First-principles data

Crystal; Space group; Case; Functional; Remark; Substitutional energy [eV]
B1 InP; -; Te incorporated on the P sublattice (Te_P), 1 out of 27; DFT-PBEsol; -; -0.2
LaPdGa2Al4; P4/mmm; Cu substituting for Pd, 1 in 4; DFT-r2SCAN; -; 1.8
Cs2PbZn2S4; C2/m; Sb substituting for S (3-fold site), 1 in 12; WC; doubtful: it includes the strain energy of another functional's geometry; 2.9
ZnGaInO₄; #160; Fe incorporated on the In sublattice (Fe_In), 1 out of 4; DFT-PBEsol; -; 1.7
RhNb; #123; Pt incorporated on the Rh sublattice (Pt_Rh), 1 out of 16; r2SCAN+SOC; doubtful: it includes the strain energy of another functional's geometry; -0.6
PdBaN; #131; C incorporated on the N sublattice (C_N), 1 out of 8; DFT-HSE06; doubtful: it includes the strain energy of another functional's geometry; 1.2
SnZrHf₂Se₈; #156; S incorporated on the Se sublattice (S_Se) (site 2 of 8), 1 out of 24; rVV10; -; -0.6
orthorhombic ZnCu₂GeS₄; -; vanadium incorporated on the Zn sublattice, 1 out of 4; DFT-HSE06; -; -0.4
cubic ZrN; -; Fe incorporated on the Zr sublattice (Fe_Zr), 1 out of 16; DFT-r2SCAN; -; 3.6
Ag₂O₃; #43; Bi incorporated on the Ag sublattice (Bi_Ag), 1 out of 12; PET-OMat-S (machine-learned potential); -; -2.9
TiHfV₄O₁₀; #38; N incorporated on the O sublattice (N_O) (next to 1 Hf and 2 V), 1 out of 30; DFT-r2SCAN; -; 3.2
L12 Pd₃Fe; #221; Bi incorporated on the Fe sublattice (Bi_Fe), 1 out of 8; SevenNet-0 (machine-learned potential); -; -0.6
ZrRuRhGa; F-43m; W substituting for Zr, 1 in 8; DFT-PBEsol; -; 2.4
CuBC₄N₄; #215; Ti incorporated on the Cu sublattice (Ti_Cu), 1 out of 4; DFT-HSE06; doubtful: it includes the strain energy of another functional's geometry; -0.4
YSc7; Fm-3m; La substituting for Y, 1 in 4; MACE-MPA-0 (machine-learned potential); -; 0.1
Ga₂Pd₃Ba; #191; Au incorporated on the Pd sublattice (Au_Pd), 1 out of 18; PET-OMAD-S (machine-learned potential); -; 0.5
fcc Cu; -; substitutional Cd (Cd_Cu), 1 out of 27; r2SCAN+SOC; doubtful: it includes the strain energy of another functional's geometry; 0.5
Ga₂Pt₂CaBa; #164; Hf incorporated on the Ca sublattice (Hf_Ca), 1 out of 4; TM; doubtful: it includes the strain energy of another functional's geometry; -0.6
SnGe3O8; P2/m; Cl substituting for O (site 3 of 4), 1 in 32; DFT-PBEsol; -; 4.1
Cu5ZnO8; I-4m2; Li substituting for Cu (4-fold site), 1 in 10; DFT (LDA); doubtful: it includes the strain energy of another functional's geometry; -1.9
Al₃GaSc₂N₆; #99; Ca incorporated on the Sc sublattice (Ca_Sc) (site 1 of 2), 1 out of 8; DFT-PBEsol; -; 4.1
Sn₂Ir; #225; W incorporated on the Sn sublattice (W_Sn), 1 out of 16; DFT-HSE06; doubtful; 0.7
InCuHfSe3; Cmcm; Pb substituting for In, 1 in 6; DFT-r2SCAN; -; 0.7
ZnHg₃CdSe₅; #44; As incorporated on the Se sublattice (As_Se) (site 4 of 5), 1 out of 15; DFT-PBEsol; -; 1.5
Ni₂ZrSi₂; #139; Fe incorporated on the Ni sublattice (Fe_Ni), 1 out of 10; r2SCAN+rVV10; -; 0.9
MoW₃S₆Se₂; #44; Te incorporated on the Se sublattice (Te_Se), 1 out of 4; SevenNet-0+D3(BJ) (machine-learned potential); -; 0.9
HfSe; I41md; I substituting for Se, 1 in 18; DFT-HSE06; doubtful: it includes the strain energy of another functional's geometry; 3.6
beta-MoMgO₄; -; Zn incorporated on the Mg sublattice (Zn_Mg) (site 2 of 2), 1 out of 4; DFT-HSE06; doubtful: it includes the strain energy of another functional's geometry; 3.1
Zn₄RhY; #216; La incorporated on the Y sublattice (La_Y), 1 out of 4; DFT (LDA); doubtful: it includes the strain energy of another functional's geometry; 1.0
Nb₃S₄; #176; Ag incorporated on the Nb sublattice (Ag_Nb), 1 out of 12; DFT-HSE06; -; 3.4
cubic In₂Ge₂O₇; -; Te incorporated on the O sublattice (Te_O) (2-fold site), 1 out of 28; DFT-PBEsol; doubtful: the cell isn't fully relaxed; 7.3
AlCu₄Y₂Ge₃; #115; In incorporated on the Al sublattice (In_Al), 1 out of 4; r2SCAN+SOC; -; 0.6